Calculated properties

Pd3In2As (palladium indium arsenide) (Cmc2_1, #36); SevenNet-l3i5 (machine-learned potential); enthalpy of formation: -0.47 eV/atom
V-Ir compound V8Ir (I4/mmm, #139); r²SCAN+SOC (remark: doubtful: it includes the strain energy of another functional's geometry); enthalpy of formation: -0.26 eV/atom
Fr2SbAs2 (C2/m, #12); HSE06 hybrid DFT; enthalpy of formation: -0.41 eV/atom
CsKO (cesium potassium oxide) (C2/m, #12); GAM (remark: doubtful: it includes the strain energy of another functional's geometry); enthalpy of formation: -0.76 eV/atom
Fe-Co-Pd compound Fe2Co3Pd3 (P3m1, #156); r2SCAN meta-GGA; enthalpy of formation: -0.02 eV/atom
Ba-Mn-Al compound BaMn2Al9 (P6/mmm, #191); MS1 (remark: doubtful: it includes the strain energy of another functional's geometry); enthalpy of formation: -0.22 eV/atom
KTl2Br3 (Immm); DFT (PBEsol); enthalpy of formation: -1.21 eV/atom
AlGaGe4Sb2 (I-4, #82); SG4; enthalpy of formation: 0.08 eV/atom
CaPbSn2TeS3 (C2/m); MACE-MPA-0 (machine-learned potential); enthalpy of formation: -0.73 eV/atom
Sc-Cr-W compound ScCr3W2 (Cm, #8); DFT (PBEsol); enthalpy of formation: 0.23 eV/atom
Ti3Re8Al (P3m1); MACE-MPA-0 (machine-learned potential); enthalpy of formation: -0.15 eV/atom
Y4Ir7Ge6 (yttrium iridium germanide) (Im-3m, #229); r2SCAN meta-GGA; enthalpy of formation: -0.95 eV/atom
SnPt3S8 (tin platinum sulfide) (P-3m1, #164); DFT-LDA (remark: doubtful: it includes the strain energy of another functional's geometry); enthalpy of formation: -0.54 eV/atom
Ba4In4AsP3 (Pm, #6); SevenNet-0 (machine-learned potential); enthalpy of formation: -0.80 eV/atom
BiNbO4 (Cmc21); DFT-LDA (remark: doubtful: it includes the strain energy of another functional's geometry); enthalpy of formation: -2.39 eV/atom
TaRuO4 (tantalum ruthenium oxide) (I4_1md, #109); DFT-LDA (remark: doubtful: it includes the strain energy of another functional's geometry); enthalpy of formation: -2.44 eV/atom